Computed values

ScTi$_5$W$_2$Zn$_4$ [I4/mmm]
functional: GGA-PBEsol
density of states within about 0.4 eV of the Fermi level: 0.916 states/eV per atom
spin polarisation near the Fermi level: -0.98 %
largest spin moment on one atom: 0.312 μB